1. antifluorite magnesium silicide, Cl-for-Si substitution (Cl_Si), 1-in-16 replacement: MACE-MPA-0 (machine-learned potential) substitutional energy -0.7 eV
2. Ni6Zn2N (P4/mmm), Hg substituting for Zn, 1 in 8: r2SCAN+SOC substitutional energy 1.1 eV
3. Mn2Pd5Cu (I4/mmm, no. 139), Co-for-Cu substitution (Co_Cu), 1-in-4 replacement: PET-OMat-S (machine-learned potential) substitutional energy 0.7 eV
4. TaMn2Ga (P4/mmm), Ti substituting for Ta, 1 in 8: DFT-PBEsol substitutional energy -0.4 eV
5. zinc-blende InSb (F-43m), Zr substituting for In, 1 in 16: MACE-MPA-0 (machine-learned potential) substitutional energy 0.5 eV
6. ordered SnS1.5Te0.5 (P3m1, no. 156), Br-for-S substitution (Br_S) (site 3 of 6), 1-in-18 replacement: r2SCAN+D3(BJ)+SOC (remark: doubtful: it includes the strain energy of another functional's geometry) substitutional energy 0.1 eV
7. In2Al3PAs4 (I-4m2), Ge substituting for As (site 1 of 2), 1 in 12: MACE-MPA-0 (machine-learned potential) substitutional energy 1.2 eV
8. L12 TiPt3 (Pm-3m), Zn substituting for Ti, 1 in 8: DFT-HSE06 (remark: doubtful) substitutional energy 1.1 eV
9. TbNi2Si2 (I4/mmm), Cu substituting for Si, 1 in 10: DFT-PBEsol substitutional energy 2.1 eV
10. Ag2SnTe3 (Fdd2, no. 43), I-for-Te substitution (I_Te) (site 1 of 3), 1-in-12 replacement: TM (remark: doubtful: it includes the strain energy of another functional's geometry) substitutional energy 0.1 eV
11. ordered Zr0.5Ti0.5Te2 (P2/m, no. 10), S-for-Te substitution (S_Te) (next to 1 Ti and 2 Zr), 1-in-16 replacement: DFT-r2SCAN (remark: doubtful: it includes the strain energy of another functional's geometry) substitutional energy -1.1 eV
12. Cd2Hg2S3Se (Pm, no. 6), P-for-Se substitution (P_Se), 1-in-4 replacement: DFT-HSE06 (remark: doubtful: it includes the strain energy of another functional's geometry) substitutional energy 2.1 eV